Relaxed structures from a DFT study of the reaction (O)2Si(SiCl3)Cl* + H2O → (O)2Si(SiCl3)(OH)* + HCl (co-reactant's ligand exchange; following O-H* + Si2Cl6 → O-Si(SiCl3)Cl2* + HCl and then O-H* + O-Si(SiCl3)Cl2* → (O)2Si(SiCl3)Cl* + HCl; the grafted Si is bonded to two O of the surface; SiCl3 = trichlorosilyl) on amorphous SiO2 with 4.1 OH per nm²

They can include metastable forms, forms that only their symmetry keeps from distorting, and reference structures, such as a clean host or a free molecule. Many lattices were held, and may come from another functional. Learned potentials proposed many of the starting structures, and made any amorphous part.

A slab (5 Cl, 11 H, 60 O and 31 Si atoms), relaxed in r2SCAN+rVV10 with the first 34 atoms held:
107
Lattice="12.0481 0 0 -0.1842 12.0409 0 0 0 25" pbc="T T F"
H 6.495 8.504 6
H 1.397 2.37 6.221
H 5.891 4.253 6.189
H 11.44 11.547 6.235
O 0.269 11.591 6.618
O 0.771 2.226 6.933
O 8.161 3.645 7.092
H 10.633 4.226 7.212
Si 6.606 3.958 7.436
Si 6.571 8.685 7.449
Si 0.771 0.764 7.654
O 7.192 10.182 7.744
H 2.94 4.14 7.884
Si 9.444 3.98 8.027
O 5.941 2.668 8.148
O 7.549 7.546 8.092
O 5.076 8.57 8.086
O 2.237 0.405 8.21
O 6.488 5.182 8.481
O 9.145 0.083 8.704
O 11.695 0.874 8.784
O 9.067 5.368 8.81
O 3.884 10.753 8.875
O 9.703 2.679 8.951
Si 7.654 6.183 8.968
Si 7.948 10.878 9.001
Si 3.326 0.06 9.347
Si 10.2 1.178 9.301
Si 4.285 9.267 9.312
O 8.806 9.659 9.647
O 2.968 8.441 9.835
O 6.863 11.426 10.101
O 5.329 9.28 10.562
O 2.308 11.819 10.685
Si 3.02 4.286 9.323
O 3.016 5.883 9.457
O 4.471 1.163 9.659
Si 5.362 2.514 9.662
O 4.388 3.749 9.993
O 1.814 3.548 10.118
O 7.332 6.409 10.543
Si 2.852 7.017 10.562
O 6.538 2.625 10.783
O 10.36 1.099 10.902
O 1.397 6.789 11.243
Si 9.176 9.491 11.224
O 11.751 3.278 11.538
O 10.649 10.035 11.52
Si 1.32 3.29 11.643
O 4.126 7.03 11.58
O 9.057 3.206 11.711
O 9.017 7.967 11.697
Si 7.091 11.508 11.713
Si 10.46 2.384 11.893
Si 4.969 8.393 11.916
O 7.98 0.875 12.023
Si 7.635 2.45 11.959
Si 7.686 7.082 11.965
Si 1.988 0.267 12.137
O 8.126 10.346 12.109
O 1.959 1.902 12.218
O 0.304 11.795 12.363
O 6.409 7.955 12.504
O 1.758 4.562 12.579
Si 1.178 6.086 12.692
O 5.836 11.415 12.74
Si 11.398 10.593 12.836
O 4.009 9.251 12.889
O 8.04 6.063 13.172
O 11.711 6.033 13.277
O 2.711 11.577 13.263
O 10.677 1.882 13.404
O 0.176 9.323 13.397
O 7.168 2.821 13.465
O 1.921 7.146 13.693
O 10.36 11.265 13.906
Si 3.331 10.251 13.971
Si 1.096 8.402 14.368
Si 5.876 11.415 14.397
Si 10.3 0.736 14.477
Si 8.396 6.527 14.696
O 8.723 0.953 14.808
Si 7.409 1.934 14.823
H 7.637 8.733 14.824
Cl 3.995 3.792 14.9
Si 11.447 6.186 14.901
O 8.381 8.111 14.915
O 2.25 9.428 14.875
O 7.075 10.456 14.936
O 4.505 10.775 14.941
H 7.963 10.835 14.907
O 6.184 0.883 14.954
O 9.865 6.037 15.128
O 0.054 7.633 15.368
O 0.077 4.963 15.714
O 7.337 5.723 15.673
O 11.23 0.864 15.789
H 7.61 3.88 15.873
Cl 5.167 7.773 15.956
O 7.472 2.942 16.075
H 0.939 5.1 16.125
H 11.331 1.731 16.192
Si 6.101 6.104 16.661
Si 4.439 4.463 16.765
Cl 2.792 5.465 17.502
Cl 4.805 2.926 18.025
Cl 6.802 6.45 18.534

A slab (5 Cl, 11 H, 60 O and 31 Si atoms), relaxed in r2SCAN+rVV10 with the first 34 atoms held:
107
Lattice="12.0481 0 0 -0.1842 12.0409 0 0 0 25" pbc="T T F"
H 6.495 8.504 6
H 1.397 2.37 6.221
H 5.891 4.253 6.189
H 11.44 11.547 6.235
O 0.269 11.591 6.618
O 0.771 2.226 6.933
O 8.161 3.645 7.092
H 10.633 4.226 7.212
Si 6.606 3.958 7.436
Si 6.571 8.685 7.449
Si 0.771 0.764 7.654
O 7.192 10.182 7.744
H 2.94 4.14 7.884
Si 9.444 3.98 8.027
O 5.941 2.668 8.148
O 7.549 7.546 8.092
O 5.076 8.57 8.086
O 2.237 0.405 8.21
O 6.488 5.182 8.481
O 9.145 0.083 8.704
O 11.695 0.874 8.784
O 9.067 5.368 8.81
O 3.884 10.753 8.875
O 9.703 2.679 8.951
Si 7.654 6.183 8.968
Si 7.948 10.878 9.001
Si 3.326 0.06 9.347
Si 10.2 1.178 9.301
Si 4.285 9.267 9.312
O 8.806 9.659 9.647
O 2.968 8.441 9.835
O 6.863 11.426 10.101
O 5.329 9.28 10.562
O 2.308 11.819 10.685
Si 3.016 4.295 9.33
O 3.02 5.893 9.454
O 4.474 1.162 9.661
Si 5.368 2.514 9.671
O 4.384 3.745 9.991
O 1.803 3.603 10.16
O 7.323 6.42 10.537
Si 2.853 7.018 10.568
O 6.534 2.623 10.809
O 10.351 1.093 10.904
Si 9.203 9.474 11.212
O 1.405 6.782 11.267
O 10.694 9.995 11.478
O 11.731 3.273 11.567
O 4.132 7.027 11.58
Si 1.3 3.315 11.676
O 9.007 7.962 11.717
Si 7.11 11.488 11.705
O 9.046 3.176 11.783
Si 10.455 2.353 11.928
Si 4.959 8.403 11.911
O 7.961 0.86 12.048
Si 7.61 2.435 12.014
Si 7.658 7.088 11.964
Si 2.017 0.287 12.142
O 8.185 10.361 12.101
O 1.961 1.92 12.215
O 0.339 11.794 12.378
O 6.406 7.998 12.491
O 1.695 4.579 12.652
Si 1.182 6.128 12.739
O 5.864 11.308 12.72
O 3.96 9.26 12.843
Si 11.425 10.581 12.796
O 7.95 6.056 13.17
O 11.713 6.148 13.346
O 0.23 9.321 13.347
O 2.779 11.637 13.269
O 10.722 1.816 13.42
O 7.125 2.772 13.522
O 1.961 7.192 13.702
O 10.338 11.211 13.842
Si 3.38 10.286 13.954
Si 1.18 8.478 14.356
Si 5.963 11.271 14.373
Si 10.296 0.667 14.481
H 8.035 10.42 14.49
Si 8.238 6.464 14.728
O 8.75 0.974 14.83
Si 11.226 6.627 14.833
O 9.718 7.155 14.78
O 6.226 0.726 14.934
Si 7.372 1.86 14.874
O 2.287 9.516 14.88
O 7.152 10.264 14.851
O 4.588 10.664 14.937
H 7.049 8.359 15.135
O 7.122 7.417 15.362
O 0.16 7.788 15.421
Cl 2.067 2.451 15.536
O 8.311 5.105 15.627
O 11.237 0.674 15.788
O 11.295 5.334 15.833
H 9.19 4.88 15.956
H 7.461 3.708 16.076
O 7.262 2.759 16.189
Cl 3.312 5.453 16.226
H 11.18 1.414 16.402
Si 2.107 3.962 16.892
Si -0.052 4.794 17.197
Cl 10.757 3.285 17.844
Cl -0.024 6.251 18.606
Cl 2.764 3.27 18.681

A slab (5 Cl, 11 H, 60 O and 31 Si atoms), relaxed in r2SCAN+rVV10 with the first 34 atoms held:
107
Lattice="12.0481 0 0 -0.1842 12.0409 0 0 0 25" pbc="T T F"
H 6.495 8.504 6
H 1.397 2.37 6.221
H 5.891 4.253 6.189
H 11.44 11.547 6.236
O 0.269 11.59 6.618
O 0.771 2.226 6.933
O 8.161 3.645 7.092
H 10.634 4.226 7.212
Si 6.606 3.958 7.436
Si 6.571 8.685 7.449
Si 0.771 0.764 7.654
O 7.192 10.182 7.744
H 2.94 4.14 7.884
Si 9.444 3.98 8.027
O 5.941 2.668 8.148
O 7.549 7.546 8.092
O 5.076 8.57 8.086
O 2.237 0.405 8.21
O 6.488 5.182 8.481
O 9.145 0.083 8.704
O 11.695 0.874 8.784
O 9.067 5.368 8.81
O 3.884 10.753 8.875
O 9.703 2.679 8.951
Si 7.654 6.183 8.968
Si 7.948 10.878 9
Si 3.326 0.06 9.346
Si 10.2 1.178 9.301
Si 4.285 9.267 9.312
O 8.806 9.659 9.647
O 2.968 8.441 9.835
O 6.863 11.426 10.101
O 5.329 9.28 10.562
O 2.308 11.819 10.685
Si 3.015 4.295 9.33
O 3.019 5.892 9.453
O 4.474 1.163 9.661
Si 5.368 2.515 9.671
O 4.383 3.745 9.992
O 1.803 3.602 10.159
O 7.325 6.42 10.538
Si 2.853 7.018 10.568
O 6.534 2.624 10.809
O 10.352 1.094 10.904
Si 9.204 9.475 11.211
O 1.404 6.78 11.266
O 10.694 9.996 11.478
O 11.732 3.274 11.569
O 4.133 7.026 11.579
Si 1.301 3.314 11.677
O 9.008 7.962 11.717
Si 7.11 11.488 11.705
O 9.046 3.177 11.782
Si 10.455 2.355 11.928
Si 4.959 8.402 11.91
O 7.961 0.861 12.047
Si 7.61 2.435 12.014
Si 7.659 7.088 11.965
Si 2.017 0.285 12.143
O 8.185 10.361 12.101
O 1.96 1.919 12.215
O 0.34 11.791 12.381
O 6.406 7.997 12.491
O 1.698 4.578 12.652
Si 1.183 6.127 12.739
O 5.865 11.309 12.721
O 3.961 9.259 12.843
Si 11.423 10.58 12.798
O 7.953 6.058 13.171
O 2.78 11.637 13.269
O 10.72 1.817 13.421
O 11.716 6.143 13.35
O 0.222 9.319 13.355
O 7.125 2.772 13.522
O 1.962 7.195 13.698
O 10.333 11.212 13.84
Si 3.38 10.286 13.954
Si 1.179 8.477 14.358
Si 5.963 11.272 14.374
Si 10.293 0.668 14.48
H 8.039 10.431 14.509
Si 8.241 6.465 14.73
O 8.748 0.974 14.831
Si 11.23 6.621 14.838
O 9.723 7.151 14.784
O 6.224 0.727 14.934
Si 7.37 1.861 14.874
O 2.286 9.516 14.88
O 7.152 10.266 14.854
O 4.589 10.663 14.938
H 7.054 8.362 15.132
O 7.127 7.42 15.363
O 0.165 7.781 15.425
Cl 2.066 2.417 15.548
O 8.308 5.106 15.63
O 11.235 0.67 15.786
O 11.297 5.327 15.838
H 9.189 4.869 15.945
H 7.456 3.71 16.074
O 7.26 2.761 16.188
Cl 3.303 5.436 16.172
H 11.186 1.411 16.399
Si 2.114 3.95 16.878
Si -0.045 4.78 17.197
Cl 10.769 3.266 17.843
Cl -0.011 6.231 18.611
Cl 2.801 3.295 18.669

A slab (5 Cl, 11 H, 60 O and 31 Si atoms), relaxed in r2SCAN+rVV10 with the first 34 atoms held:
107
Lattice="12.0481 0 0 -0.1842 12.0409 0 0 0 25" pbc="T T F"
H 6.495 8.504 6
H 1.397 2.37 6.221
H 5.891 4.253 6.189
H 11.44 11.547 6.235
O 0.269 11.591 6.618
O 0.771 2.226 6.933
O 8.161 3.645 7.092
H 10.633 4.226 7.212
Si 6.606 3.958 7.436
Si 6.571 8.685 7.449
Si 0.771 0.764 7.654
O 7.192 10.182 7.744
H 2.94 4.14 7.884
Si 9.444 3.98 8.027
O 5.941 2.668 8.148
O 7.549 7.546 8.092
O 5.076 8.57 8.086
O 2.237 0.405 8.21
O 6.488 5.182 8.481
O 9.145 0.083 8.704
O 11.695 0.874 8.784
O 9.067 5.368 8.81
O 3.884 10.753 8.875
O 9.703 2.679 8.951
Si 7.654 6.183 8.968
Si 7.948 10.878 9.001
Si 3.326 0.06 9.347
Si 10.2 1.178 9.301
Si 4.285 9.267 9.312
O 8.806 9.659 9.647
O 2.968 8.441 9.835
O 6.863 11.426 10.101
O 5.329 9.28 10.562
O 2.308 11.819 10.685
Si 3.026 4.291 9.322
O 3.048 5.889 9.443
O 4.475 1.16 9.659
Si 5.367 2.511 9.667
O 4.386 3.741 9.995
O 1.806 3.585 10.125
O 7.333 6.42 10.541
Si 2.862 7.013 10.554
O 6.536 2.625 10.796
O 10.352 1.098 10.903
O 1.403 6.77 11.223
Si 9.174 9.492 11.222
O 11.747 3.27 11.542
O 10.647 10.048 11.493
Si 1.315 3.296 11.644
O 4.125 7.03 11.585
O 9.052 3.2 11.728
O 9.02 7.97 11.704
Si 7.088 11.506 11.714
Si 10.455 2.376 11.903
Si 4.971 8.394 11.916
O 7.971 0.872 12.036
Si 7.627 2.449 11.983
Si 7.69 7.08 11.97
Si 1.986 0.276 12.13
O 8.124 10.345 12.108
O 1.971 1.91 12.199
O 0.291 11.833 12.339
O 6.405 7.947 12.51
O 1.738 4.561 12.603
Si 1.166 6.09 12.675
O 5.83 11.398 12.736
Si 11.395 10.62 12.801
O 4.005 9.244 12.892
O 8.04 6.045 13.159
O 11.688 6.042 13.241
O 0.208 9.361 13.334
O 2.694 11.572 13.259
O 10.681 1.876 13.414
O 7.165 2.818 13.491
O 1.886 7.16 13.68
O 10.355 11.262 13.88
Si 3.327 10.251 13.969
Si 1.078 8.436 14.335
Si 5.876 11.403 14.394
Si 10.299 0.724 14.483
Si 8.369 6.462 14.711
O 8.728 0.944 14.819
Si 11.419 6.247 14.847
H 7.601 8.676 14.836
O 6.191 0.866 14.948
Si 7.414 1.929 14.854
Cl 4.185 5.078 14.856
O 8.34 8.051 14.919
O 2.241 9.432 14.873
O 7.06 10.423 14.931
O 4.499 10.772 14.939
H 7.956 10.782 14.898
O 9.868 6.019 15.138
O -0.017 7.703 15.305
Cl 2.959 2.036 15.375
H 6.44 5.639 15.519
O 0.207 5.091 15.637
O 7.39 5.592 15.689
O 11.246 0.803 15.784
H 7.508 3.857 16.012
O 7.477 2.887 16.129
Si 3.24 3.857 16.216
H 11.299 1.61 16.306
Si 1.173 4.726 16.873
Cl 4.421 3.704 17.855
Cl 0.253 3.265 17.975
Cl 1.501 6.348 18.052

A slab (4 Cl, 10 H, 60 O and 31 Si atoms), relaxed in r2SCAN+rVV10 with the first 34 atoms held:
105
Lattice="12.0481 0 0 -0.1842 12.0409 0 0 0 25" pbc="T T F"
H 6.495 8.504 6
H 1.397 2.37 6.221
H 5.891 4.253 6.189
H 11.44 11.547 6.235
O 0.269 11.591 6.618
O 0.771 2.226 6.933
O 8.161 3.645 7.092
H 10.633 4.226 7.212
Si 6.606 3.958 7.436
Si 6.571 8.685 7.449
Si 0.771 0.764 7.654
O 7.192 10.182 7.744
H 2.94 4.14 7.884
Si 9.444 3.98 8.027
O 5.941 2.668 8.148
O 7.549 7.546 8.092
O 5.076 8.57 8.086
O 2.237 0.405 8.21
O 6.488 5.182 8.481
O 9.145 0.083 8.704
O 11.695 0.874 8.784
O 9.067 5.368 8.81
O 3.884 10.753 8.875
O 9.703 2.679 8.951
Si 7.654 6.183 8.968
Si 7.948 10.878 9.001
Si 3.326 0.06 9.347
Si 10.2 1.178 9.301
Si 4.285 9.267 9.312
O 8.806 9.659 9.647
O 2.968 8.441 9.835
O 6.863 11.426 10.101
O 5.329 9.28 10.562
O 2.308 11.819 10.685
Si 3.044 4.288 9.31
O 3.067 5.886 9.41
O 4.465 1.164 9.653
Si 5.358 2.509 9.657
O 4.406 3.756 9.992
O 1.846 3.53 10.093
O 7.326 6.403 10.537
Si 2.853 7.001 10.526
O 6.512 2.584 10.793
O 10.344 1.112 10.898
O 1.37 6.714 11.129
Si 9.129 9.505 11.26
O 11.743 3.316 11.419
O 9.002 3.242 11.616
Si 1.313 3.275 11.602
O 4.105 7.02 11.568
O 9.005 7.966 11.675
O 10.534 10.114 11.74
Si 7.049 11.523 11.716
Si 10.427 2.467 11.787
Si 4.968 8.372 11.911
Si 7.618 2.454 11.957
Si 7.689 7.059 11.967
Si 1.975 0.233 12.144
O 7.968 0.875 12.071
O 8.03 10.324 12.122
O 1.896 1.872 12.206
O 0.309 11.731 12.406
O 1.757 4.539 12.547
O 6.4 7.922 12.496
Si 1.145 6.057 12.597
O 5.777 11.453 12.724
O 4.027 9.224 12.906
Si 11.34 10.661 13.033
O 8.057 6.025 13.142
O 11.682 5.936 13.184
O 10.615 2.043 13.309
O 2.696 11.529 13.266
O 7.174 2.863 13.464
O 1.849 7.192 13.531
O -0.026 9.338 13.686
Si 3.313 10.199 13.985
O 10.493 11.541 14.157
Si 1.031 8.315 14.401
Si 5.842 11.429 14.379
Si 10.347 1.062 14.536
Si 8.333 6.505 14.698
Si 7.379 2.003 14.834
Si 11.387 5.966 14.801
O 8.401 8.114 14.788
H 7.618 8.682 14.833
H 7.957 10.808 14.817
O 6.197 0.903 14.922
O 2.223 9.345 14.861
O 7.052 10.488 14.919
O 4.482 10.776 14.944
O 8.782 1.165 14.957
O 9.826 6 15.096
O 11.909 4.522 15.4
O 0.135 7.311 15.366
O 11.277 1.756 15.687
Cl 3.05 2.246 15.708
O 7.228 5.9 15.692
H 7.122 4.937 15.756
O 7.291 3.098 16.029
Si 11.75 3.189 16.332
H 7.843 2.969 16.807
Si 1.801 2.787 17.23
Cl 10.353 3.624 17.781
Cl 2.518 4.47 18.119
Cl 1.718 1.273 18.587

A slab (4 Cl, 10 H, 60 O and 31 Si atoms), relaxed in r2SCAN+rVV10 with the first 34 atoms held:
105
Lattice="12.0481 0 0 -0.1842 12.0409 0 0 0 25" pbc="T T F"
H 6.495 8.504 6
H 1.397 2.37 6.221
H 5.891 4.253 6.189
H 11.44 11.547 6.235
O 0.269 11.591 6.618
O 0.771 2.226 6.933
O 8.161 3.645 7.092
H 10.633 4.226 7.212
Si 6.606 3.958 7.436
Si 6.571 8.685 7.449
Si 0.771 0.764 7.654
O 7.192 10.182 7.744
H 2.94 4.14 7.884
Si 9.444 3.98 8.027
O 5.941 2.668 8.148
O 7.549 7.546 8.092
O 5.076 8.57 8.086
O 2.237 0.405 8.21
O 6.488 5.182 8.481
O 9.145 0.083 8.704
O 11.695 0.874 8.784
O 9.067 5.368 8.81
O 3.884 10.753 8.875
O 9.703 2.679 8.951
Si 7.654 6.183 8.968
Si 7.948 10.878 9.001
Si 3.326 0.06 9.347
Si 10.2 1.178 9.301
Si 4.285 9.267 9.312
O 8.806 9.659 9.647
O 2.968 8.441 9.835
O 6.863 11.426 10.101
O 5.329 9.28 10.562
O 2.308 11.819 10.685
Si 3.038 4.281 9.311
O 3.041 5.879 9.421
O 4.464 1.165 9.652
Si 5.359 2.51 9.66
O 4.404 3.757 9.991
O 1.841 3.509 10.081
O 7.32 6.406 10.537
Si 2.842 7.004 10.529
O 6.509 2.587 10.799
O 10.345 1.11 10.898
O 1.356 6.74 11.14
Si 9.131 9.512 11.261
O 11.734 3.318 11.414
O 8.998 3.238 11.621
Si 1.303 3.27 11.591
O 4.101 7.016 11.566
O 9.001 7.971 11.679
Si 7.045 11.522 11.718
Si 10.422 2.462 11.792
O 10.531 10.118 11.754
Si 4.957 8.374 11.906
Si 7.613 2.449 11.97
Si 7.681 7.072 11.959
Si 1.977 0.232 12.146
O 7.967 0.871 12.062
O 8.02 10.315 12.117
O 1.884 1.872 12.205
O 0.318 11.718 12.411
O 1.751 4.546 12.519
O 6.387 7.919 12.505
Si 1.136 6.06 12.598
O 5.774 11.445 12.726
O 4.008 9.218 12.896
Si 11.337 10.666 13.049
O 8.048 6.047 13.149
O 11.68 5.929 13.201
O 10.624 2.039 13.312
O 2.708 11.537 13.266
O 7.17 2.857 13.472
O 1.845 7.183 13.545
O -0.035 9.333 13.694
Si 3.313 10.202 13.983
O 10.505 11.55 14.172
Si 1.026 8.315 14.407
Si 5.85 11.429 14.384
Si 10.329 1.072 14.548
Si 8.382 6.514 14.684
Si 11.411 5.948 14.824
O 8.425 8.112 14.83
H 7.705 8.762 14.757
O 6.194 0.891 14.938
O 8.758 1.138 14.926
Si 7.361 2.018 14.873
O 2.222 9.345 14.859
O 7.083 10.494 14.899
O 4.499 10.741 14.939
H 7.939 10.936 14.975
Cl 3.337 3.227 15.145
O 9.839 5.975 15.116
O 11.946 4.52 15.421
O 0.134 7.311 15.379
O 11.24 1.781 15.701
O 7.346 5.741 15.692
H 6.429 6.028 15.696
H 7.33 3.973 15.992
O 7.28 3.007 16.122
Si 11.953 3.133 16.295
Cl 2.289 0.506 16.717
Si 2.143 2.541 16.654
Cl 11.029 3.534 18.065
Cl 2.833 3.308 18.407

A slab (4 Cl, 10 H, 60 O and 31 Si atoms), relaxed in r2SCAN+rVV10 with the first 34 atoms held:
105
Lattice="12.0481 0 0 -0.1842 12.0409 0 0 0 25" pbc="T T F"
H 6.495 8.504 6
H 1.397 2.37 6.221
H 5.891 4.253 6.189
H 11.44 11.547 6.235
O 0.269 11.591 6.618
O 0.771 2.226 6.933
O 8.161 3.645 7.092
H 10.633 4.226 7.212
Si 6.606 3.958 7.436
Si 6.571 8.685 7.449
Si 0.771 0.764 7.654
O 7.192 10.182 7.744
H 2.94 4.14 7.884
Si 9.444 3.98 8.027
O 5.941 2.668 8.148
O 7.549 7.546 8.092
O 5.076 8.57 8.086
O 2.237 0.405 8.21
O 6.488 5.182 8.481
O 9.145 0.083 8.704
O 11.695 0.874 8.784
O 9.067 5.368 8.81
O 3.884 10.753 8.875
O 9.703 2.679 8.951
Si 7.654 6.183 8.968
Si 7.948 10.878 9.001
Si 3.326 0.06 9.347
Si 10.2 1.178 9.301
Si 4.285 9.267 9.312
O 8.806 9.659 9.647
O 2.968 8.441 9.835
O 6.863 11.426 10.101
O 5.329 9.28 10.562
O 2.308 11.819 10.685
Si 3.045 4.288 9.31
O 3.067 5.886 9.41
O 4.464 1.164 9.653
Si 5.357 2.509 9.658
O 4.406 3.756 9.992
O 1.845 3.531 10.092
O 7.325 6.402 10.536
Si 2.853 7.001 10.526
O 6.51 2.582 10.796
O 10.343 1.112 10.898
O 1.368 6.715 11.127
Si 9.128 9.504 11.26
O 11.741 3.317 11.415
O 9 3.241 11.614
Si 1.31 3.275 11.6
O 4.104 7.02 11.569
O 9.003 7.965 11.675
O 10.531 10.114 11.742
Si 7.048 11.523 11.716
Si 10.426 2.467 11.786
Si 4.967 8.372 11.911
Si 7.617 2.454 11.96
Si 7.687 7.058 11.967
Si 1.972 0.233 12.143
O 7.967 0.875 12.074
O 8.027 10.322 12.122
O 1.893 1.872 12.203
O 0.306 11.731 12.4
O 1.751 4.54 12.545
O 6.399 7.922 12.496
Si 1.141 6.059 12.594
O 5.775 11.453 12.723
O 4.027 9.225 12.905
Si 11.339 10.662 13.033
O 8.055 6.024 13.142
O 11.677 5.942 13.179
O 10.614 2.046 13.309
O 2.692 11.529 13.266
O 7.177 2.863 13.468
O 1.847 7.191 13.531
O -0.024 9.341 13.684
Si 3.311 10.2 13.984
O 10.496 11.544 14.158
Si 1.03 8.315 14.4
Si 5.843 11.428 14.379
Si 10.354 1.065 14.538
Si 8.331 6.506 14.697
Si 7.384 2.003 14.837
Si 11.384 5.969 14.796
O 8.4 8.115 14.787
H 7.617 8.684 14.828
H 7.956 10.802 14.819
O 6.206 0.899 14.924
O 2.223 9.344 14.86
O 7.051 10.483 14.917
O 4.48 10.778 14.944
O 8.79 1.171 14.966
O 9.823 5.999 15.097
O 11.909 4.524 15.388
O 0.131 7.313 15.363
Cl 3.079 2.303 15.551
O 11.294 1.756 15.683
O 7.224 5.902 15.691
H 7.118 4.94 15.756
O 7.287 3.1 16.03
Si 11.787 3.188 16.319
H 7.804 2.954 16.828
Si 1.889 2.835 17.122
Cl 10.444 3.611 17.818
Cl 2.601 4.559 17.936
Cl 1.931 1.352 18.515

A slab (4 Cl, 10 H, 60 O and 31 Si atoms), relaxed in r2SCAN+rVV10 with the first 34 atoms held:
105
Lattice="12.0481 0 0 -0.1842 12.0409 0 0 0 25" pbc="T T F"
H 6.495 8.504 6
H 1.397 2.37 6.221
H 5.891 4.253 6.189
H 11.44 11.547 6.236
O 0.269 11.59 6.618
O 0.771 2.226 6.933
O 8.161 3.645 7.092
H 10.634 4.226 7.212
Si 6.606 3.958 7.436
Si 6.571 8.685 7.449
Si 0.771 0.764 7.654
O 7.192 10.182 7.744
H 2.94 4.14 7.884
Si 9.444 3.98 8.027
O 5.941 2.668 8.148
O 7.549 7.546 8.092
O 5.076 8.57 8.086
O 2.237 0.405 8.21
O 6.488 5.182 8.481
O 9.145 0.083 8.704
O 11.695 0.874 8.784
O 9.067 5.368 8.81
O 3.884 10.753 8.875
O 9.703 2.679 8.951
Si 7.654 6.183 8.968
Si 7.948 10.878 9
Si 3.326 0.06 9.346
Si 10.2 1.178 9.301
Si 4.285 9.267 9.312
O 8.806 9.659 9.647
O 2.968 8.441 9.835
O 6.863 11.426 10.101
O 5.329 9.28 10.562
O 2.308 11.819 10.685
Si 3.041 4.285 9.31
O 3.054 5.882 9.418
O 4.464 1.164 9.652
Si 5.358 2.509 9.658
O 4.403 3.755 9.992
O 1.839 3.522 10.082
O 7.327 6.4 10.54
Si 2.846 7.003 10.528
O 6.512 2.583 10.791
O 10.348 1.113 10.898
O 1.359 6.734 11.132
Si 9.127 9.512 11.262
O 11.733 3.325 11.411
O 8.998 3.242 11.615
Si 1.302 3.278 11.59
O 4.101 7.02 11.57
O 9 7.971 11.685
Si 7.046 11.525 11.717
Si 10.423 2.468 11.789
O 10.526 10.121 11.756
Si 4.958 8.377 11.909
Si 7.615 2.45 11.96
Si 7.679 7.07 11.963
Si 1.974 0.237 12.143
O 7.974 0.873 12.058
O 8.016 10.315 12.119
O 1.882 1.876 12.198
O 0.313 11.725 12.406
O 1.748 4.549 12.524
O 6.39 7.924 12.502
Si 1.138 6.066 12.594
O 5.775 11.459 12.727
O 4.013 9.229 12.897
Si 11.334 10.674 13.048
O 11.68 5.943 13.197
O 8.047 6.055 13.164
O 10.621 2.048 13.31
O 2.702 11.544 13.268
O 7.165 2.86 13.458
O 1.845 7.197 13.534
O -0.034 9.344 13.696
Si 3.314 10.211 13.982
O 10.5 11.559 14.17
Si 1.031 8.326 14.403
Si 5.847 11.444 14.385
Si 10.325 1.081 14.545
Si 8.378 6.538 14.688
Si 11.414 5.966 14.82
H 7.7 8.768 14.77
O 6.191 0.906 14.94
O 8.753 1.15 14.927
Si 7.36 2.031 14.862
O 8.43 8.134 14.873
O 2.225 9.354 14.859
O 7.079 10.508 14.905
O 4.496 10.759 14.941
H 7.939 10.946 14.962
Cl 3.304 3.125 15.126
O 9.845 6.012 15.118
O 11.941 4.532 15.414
O 0.145 7.322 15.379
O 7.261 5.796 15.632
O 11.233 1.791 15.7
H 7.215 4.007 15.894
O 7.297 3.054 16.088
Si 11.933 3.149 16.293
H 7.126 6.183 16.503
Si 2.113 2.542 16.675
Cl 2.214 0.509 16.836
Cl 10.973 3.568 18.043
Cl 2.823 3.381 18.389

A slab (4 Cl, 10 H, 60 O and 31 Si atoms), relaxed in r2SCAN+rVV10 with the first 34 atoms held:
105
Lattice="12.0481 0 0 -0.1842 12.0409 0 0 0 27.5" pbc="T T F"
H 6.495 8.504 6
H 1.397 2.37 6.221
H 5.891 4.253 6.189
H 11.44 11.547 6.236
O 0.269 11.59 6.618
O 0.771 2.226 6.933
O 8.161 3.645 7.092
H 10.634 4.226 7.212
Si 6.606 3.958 7.436
Si 6.571 8.685 7.449
Si 0.771 0.764 7.654
O 7.192 10.182 7.744
H 2.94 4.14 7.884
Si 9.444 3.98 8.027
O 5.941 2.668 8.148
O 7.549 7.546 8.092
O 5.076 8.57 8.086
O 2.237 0.405 8.21
O 6.488 5.182 8.481
O 9.145 0.083 8.704
O 11.695 0.874 8.784
O 9.067 5.368 8.81
O 3.884 10.753 8.875
O 9.703 2.679 8.951
Si 7.654 6.183 8.968
Si 7.948 10.878 9
Si 3.326 0.06 9.346
Si 10.2 1.178 9.301
Si 4.285 9.267 9.312
O 8.806 9.659 9.647
O 2.968 8.441 9.835
O 6.863 11.426 10.101
O 5.329 9.28 10.562
O 2.308 11.819 10.685
Si 3.041 4.283 9.31
O 3.054 5.881 9.418
O 4.464 1.164 9.653
Si 5.358 2.509 9.658
O 4.403 3.754 9.994
O 1.841 3.518 10.082
O 7.326 6.399 10.541
Si 2.846 7.003 10.527
O 6.515 2.584 10.789
O 10.348 1.112 10.898
O 1.359 6.736 11.131
Si 9.127 9.511 11.262
O 11.734 3.324 11.412
O 9.001 3.241 11.617
Si 1.303 3.276 11.59
O 4.101 7.02 11.569
O 8.999 7.97 11.684
Si 7.046 11.526 11.716
Si 10.425 2.465 11.79
O 10.527 10.116 11.76
Si 4.958 8.376 11.909
Si 7.617 2.45 11.959
Si 7.678 7.07 11.963
Si 1.974 0.235 12.143
O 7.974 0.873 12.058
O 8.017 10.315 12.118
O 1.881 1.874 12.2
O 0.315 11.72 12.407
O 1.748 4.55 12.522
O 6.39 7.924 12.502
Si 1.139 6.067 12.594
O 5.774 11.459 12.724
O 4.013 9.228 12.896
Si 11.336 10.669 13.051
O 11.683 5.944 13.2
O 8.047 6.057 13.167
O 10.627 2.044 13.31
O 2.704 11.543 13.268
O 7.166 2.861 13.456
O 1.849 7.197 13.532
O -0.031 9.34 13.702
Si 3.317 10.21 13.982
O 10.504 11.556 14.174
Si 1.036 8.322 14.406
Si 5.849 11.444 14.381
Si 10.329 1.078 14.546
Si 8.38 6.541 14.69
Si 11.418 5.965 14.822
H 7.699 8.77 14.769
O 6.193 0.907 14.936
O 8.756 1.149 14.923
Si 7.362 2.031 14.859
O 8.43 8.137 14.872
O 2.23 9.352 14.861
O 7.084 10.511 14.897
O 4.5 10.757 14.938
H 7.944 10.948 14.948
Cl 3.305 3.173 15.116
O 9.849 6.019 15.12
O 11.937 4.528 15.414
O 0.157 7.315 15.384
O 7.266 5.797 15.636
O 11.235 1.788 15.702
H 7.219 4.005 15.89
O 7.301 3.052 16.085
Si 11.94 3.145 16.293
H 7.142 6.174 16.513
Si 2.127 2.56 16.663
Cl 2.264 0.528 16.812
Cl 10.994 3.555 18.052
Cl 2.819 3.409 18.379
